Calculated properties

r²SCAN+rVV10 predicts that a slab model of the monoclinic Hf0.5Zr0.5O2 (111) surface (P21/c, free-standing, 2 cation layers) (Hf/Zr/Hf/Zr plane sequence, 4 O replaced per side per 49 Å² cell, with 2 F for every O removed) (remark: not checked against measurements; it may have no barrier to the lower form; only metastable) has an effective CN in cation plane 1, counted from the surface of higher vacuum energy of 6.3 and an effective CN in cation plane 2, counted from the surface of higher vacuum energy of 6.3.

r²SCAN+rVV10 predicts that a slab model of the monoclinic ZrO2 (010) surface (P21/c, free-standing, 6 cation layers) (substitutional NH on O sites, 2 per side per 27 Å² cell) (remark: not checked against measurements) has an effective coordination number (ECN) in cation layer 1 from the surface, top and bottom averaged of 5.5, an effective coordination number (ECN) in cation layer 2 from the surface, top and bottom averaged of 6.7 and an effective coordination number (ECN) in cation layer 3 from the surface, top and bottom averaged of 6.7.

r²SCAN+rVV10 predicts that an unsupported (101) slab of rutile TiO2 (space group P42/mnm) containing 6 cation layers (2×1 surface unit cell, area 50 Å², HF adsorbed on both sides, 2 on each) (remark: not checked against measurements) has an effective coordination number (ECN) in cation layer 1 from the surface, top and bottom averaged of 4.6, an effective coordination number (ECN) in cation layer 2 from the surface, top and bottom averaged of 5.7 and an effective coordination number (ECN) in cation layer 3 from the surface, top and bottom averaged of 5.9.

r²SCAN+rVV10 gives a slab model of the monoclinic HfO2 (111) surface (P21/c, free-standing, 2 cation layers) (4 O replaced by 2 F apiece on each surface per 49 Å² cell) (remark: not checked against measurements; it may have no barrier to the lower form; only metastable) an effective coordination number (ECN) in cation layer 1 from the surface, top and bottom averaged of 6.3.

r²SCAN+rVV10 gives a free-standing (110) film of 5 cation layers cut from zinc blende (F-43m) ZnO (pristine surface, indexed using lattice parameters 4.5, 4.5 and 4.5 Å) (remark: not checked against measurements) an effective coordination number (ECN) in cation layer 1 from the surface, top and bottom averaged of 2.9, an effective coordination number (ECN) in cation layer 2 from the surface, top and bottom averaged of 4.0 and an effective coordination number (ECN) in cation layer 3 from the surface, top and bottom averaged of 4.0.